First-principles data

crystal; symmetry; case; method; remark; highest optical phonon frequency at Γ [1/cm]
tetragonal Ag₂BC₂; I4/mmm, No. 139; -; PBEsol; without LO-TO splitting; 1463
C2BiO3; C2/m; -2.4% biaxial strain in the (100) plane, other dimensions held; rVV10; without LO-TO splitting; 1765
tetragonal Cs₂GeCl₅I; I4mm, No. 107; -; PET-OMAD-S (machine-learned potential); without LO-TO splitting; 296
rhombohedral SrMg₂Pd; R3m, No. 160; -; PBEsol; without LO-TO splitting; 292
cubic Co₃Ni; Pm-3m, No. 221; -; LDA; without LO-TO splitting; 271
VPd2Au; P4/mmm; -; rev-vdW-DF2; without LO-TO splitting; 273
orthorhombic Pb₇HgTe₈; Pmmm, No. 47; -; PET-OMAD-S (machine-learned potential); without LO-TO splitting; 118
orthorhombic Sr₃Ga₂SnPb; Imm2, No. 44; -; HSE06; without LO-TO splitting; 252